DFT results

CaZrIr2(110) surface (P4/mmm, tetragonal), slab thickness = 6.8 Å | HSE03 | density of states within about 0.2 eV of the Fermi level: 0.495 states/eV per atom
Co2AlSi, (110)-oriented film, thickness ≈ 8 Å, indices referred to the ordered cell | PBEsol+DMFT | largest lasting moment of a d shell in the paramagnet: 0.316 μB | largest instantaneous moment of a d shell: 1.376 μB | mass enhancement of the quasiparticles: 1.536
Ca2AuGe2 (C2/m), Ti substituting for Ca (11-fold site), 1 in 12 | WC | density of states within about 0.4 eV of the Fermi level: 0.337 states/eV per atom
Pt5Al (Cmmm, orthorhombic) | r2SCAN | volume: 15 Å³ per atom
Mg6IrBi2 (P31m), Co substituting for Ir, 1 in 6 | PBEsol+DMFT | largest lasting moment of a d shell in the paramagnet: 0.603 μB | largest instantaneous moment of a d shell: 1.307 μB
CuHg2AlSe4 (I-4), In substituting for Al, 1 in 4 | HSE06 | computed widest gap near the Fermi level: 0.719 eV | computed gap between filled and empty levels: 0.719 eV
YSc2Al6(10-10) surface (P6/mmm, hexagonal), slab thickness = 6.7 Å | r2SCAN+SOC (remark: doubtful) | density of states within about 0.2 eV of the Fermi level: 0.640 states/eV per atom
Mg4LaY (F-43m, cubic), hafnium substituting for yttrium (Hf_Y), substitution level 1/8 | MS0 (remark: doubtful: it includes the strain energy of another functional's geometry) | substitution energy: 1.6 eV
MnCrFe4Pt2Pd4 (P-1, triclinic) | r2SCAN (remark: doubtful: it includes the strain energy of another functional's geometry) | energy of mixing from MnFe2PtPd2 and CrFe2PtPd2 in the C2/m structure: 1.872 meV/atom
HfNb2C3 (P-3m1, trigonal), tantalum substituting for niobium (Ta_Nb), substitution level 1/8 | r2SCAN | substitution energy: -0.2 eV
SrCu2O2 (I41/amd, tetragonal), cadmium substituting for copper (Cd_Cu), x_Cd = 12.5% | r2SCAN | lattice constant c: 9.708 Å | change in volume per atom: 4.447 %
SrHOBr (P63mc, hexagonal), nitrogen substituting for oxygen (N_O), substitution level 1/8 | HSE06 (remark: doubtful: the cells may be in different spin or electronic states, so their differences needn't come from the stated change) | computed widest gap near the Fermi level: 2.600 eV | computed gap between filled and empty levels: 2.153 eV